Calculated properties

Calculations on the (10-10) facet of dhcp copper (8.9 Å film) with rSCAN (remark: doubtful: the k-mesh, or the interpolation on it, may be too coarse) yield an electronic density of states near the Fermi level (within about 0.2 eV) of 0.333 states/eV per atom.
Calculations on NbWSi4 [C2/m] with rSCAN yield an electronic density of states near the Fermi level (within about 0.2 eV) of 0.249 states/eV per atom.
Calculations on Nb2Se3 [P21/m] with DFT (LDA) yield an electronic density of states near the Fermi level (within about 0.2 eV) of 0.498 states/eV per atom.
Calculations on the (001) facet of Ni3Sn4 [C2/m] (15.3 Å film) with DFT (LDA) yield an electronic density of states near the Fermi level (within about 0.2 eV) of 0.595 states/eV per atom.
Calculations on the (10-10) surface of TiMoC2 [R-3m] (5.3 Å film) with DFT-PBE yield an electronic density of states near the Fermi level (within about 0.2 eV) of 0.543 states/eV per atom.
With DFT (LDA), we obtain for the (11-20) facet of SnCdTe2 [R-3m] (6.5 Å film) an electronic density of states near the Fermi level (within about 0.2 eV) of 0.349 states/eV per atom.
Calculations on the (100) facet of MoRuN2 [Pnnm] (7.4 Å film) with DFT-PBE yield an electronic density of states near the Fermi level (within about 0.2 eV) of 0.549 states/eV per atom.
With DFT-PBEsol, we obtain for Ta2N [I41/amd] an electronic density of states near the Fermi level (within about 0.2 eV) of 0.394 states/eV per atom.
Calculations on ordered PdGe0.5Si0.5 [Pmn21] with DFT-r2SCAN yield an electronic density of states near the Fermi level (within about 0.2 eV) of 0.232 states/eV per atom.
With DFT-PBEsol, we obtain for the (100) facet of TaVN2 [Imm2] (7.1 Å film) an electronic density of states near the Fermi level (within about 0.2 eV) of 0.677 states/eV per atom.
With DFT-PBEsol, we obtain for Mn2Cu3 [C2/m] an electronic density of states near the Fermi level (within about 0.2 eV) of 0.743 states/eV per atom, a spin polarisation near the Fermi level of -27.12 % and a largest local magnetic moment (spin contribution) of 3.030 μB.
With BLYP, we obtain for the (100) surface of PdNi2 [Immm] (5.3 Å film) an electronic density of states near the Fermi level (within about 0.2 eV) of 1.990 states/eV per atom, a spin polarisation near the Fermi level of -84.67 % and a largest local magnetic moment (spin contribution) of 0.855 μB.
With WC, we obtain for the (0001) surface of Zr3Al [P63/mmc] (5.0 Å film) an electronic density of states near the Fermi level (within about 0.2 eV) of 1.970 states/eV per atom.
With DFT (LDA), we obtain for the (11-20) facet of Si3CGe2 [P3m1] (5.5 Å film) an electronic density of states near the Fermi level (within about 0.2 eV) of 0.428 states/eV per atom.
With DFT-PBE, we obtain for the (010) facet of CoCuSi2 [Pmc21] (5.8 Å film) an electronic density of states near the Fermi level (within about 0.2 eV) of 0.647 states/eV per atom.
Calculations on the (11-20) facet of AgCuAl2 [P-6m2] (8.5 Å film) with r²SCAN+SOC yield an electronic density of states near the Fermi level (within about 0.2 eV) of 0.324 states/eV per atom.
With DFT (LDA), we obtain for the (010) facet of orthorhombic nickel germanide [Pnma] (6.8 Å film) an electronic density of states near the Fermi level (within about 0.2 eV) of 0.453 states/eV per atom.
With DFT (LDA), we obtain for a film with its surfaces parallel to the (0001) planes of tantalum disilicide (about 9 Å thick) an electronic density of states near the Fermi level (within about 0.2 eV) of 0.774 states/eV per atom.
Calculations on the (110) facet of zinc-blende TlBi (14.5 Å film) with PBEsol+D3 (remark: doubtful: the cells may differ in a second way, such as a distortion that only some of them made, so their differences needn't come from the stated change) yield an electronic density of states near the Fermi level (within about 0.2 eV) of 0.179 states/eV per atom.
Calculations on the (010) surface of VMo4 [Fmmm] (6.7 Å film) with vdW-DF-cx yield an electronic density of states near the Fermi level (within about 0.2 eV) of 1.172 states/eV per atom.
With DFT (LDA), we obtain for the (10-10) facet of CoAgSb2 [P-3m1] (10.4 Å film) an electronic density of states near the Fermi level (within about 0.2 eV) of 0.627 states/eV per atom.
Calculations on a film with its surfaces parallel to the (0001) planes of indium (about 14 Å thick) with DFT-PBE yield an electronic density of states near the Fermi level (within about 0.2 eV) of 0.586 states/eV per atom.
With DFT-PBE, we obtain for AlCu [P4/mmm] an electronic density of states near the Fermi level (within about 0.2 eV) of 0.329 states/eV per atom and a mean Fermi velocity ⟨v_F⟩ of 9.451 10⁵ m/s.
With AM05, we obtain for CsCl-type nickel monoaluminide an electronic density of states near the Fermi level (within about 0.2 eV) of 0.415 states/eV per atom and a mean Fermi velocity ⟨v_F⟩ of 6.975 10⁵ m/s.